When Fe3CoB4 [Imm2] is calculated with revPBE, the net spin moment is 0.56 μ_B/atom.
When ordered Zr0.25Ti0.75Si [No. 6] (ε_biax = -2.4% in the (100) plane) is calculated with PET-MAD-S 1.6 (machine-learned potential), the atomic volume is 15.0 A^3/atom.
When LuSi2NbO8 [No. 119] (+3% (001) biaxial strain, out-of-plane dimension fixed) is calculated with GGA-PBEsol (remark: doubtful), the E(ε) − E(0) is 24.41 meV per atom.
We ran GGA-PBEsol on Cu2CdSnO4 [No. 164] (+1.5% (0001) biaxial strain, out-of-plane dimension fixed) and found that its degree of spin polarisation around EF is -38.61 %, its maximum local spin moment is 0.182 μB, its E(ε) − E(0) is 3.260 meV per atom and its mean biaxial stress (tension positive) is 2.657 GPa.
We ran GGA-PBEsol on a nanosheet of ordered ZrS1.25Se0.75 (+0.8% in-plane biaxial strain) and found that its theoretical minimum direct energy gap is 0.762 eV.
We ran HSE03 on Ba2HfRuO6 [No. 123] (+1.6% (001) biaxial strain, out-of-plane dimension fixed) (remark: not the ground state; doubtful: the k-mesh, or the interpolation on it, may be too coarse) and found that its maximum local spin moment is 1.579 μB.
When Al3Cu5 [No. 10] (at the lattice parameters of Ni3Cu5) is calculated with revTPSS, the density of states within about 0.2 eV of the Fermi energy is 0.211 states/eV per atom.
We ran r2SCAN meta-GGA on TaW3Mo2 [No. 8] (uniaxially strained by -2% along [010]) and found that its density of states within about 0.2 eV of the Fermi energy is 0.378 states/eV per atom, its E(ε) − E(0) is 7.252 meV per atom and its tension-positive uniaxial stress is -6.902 GPa.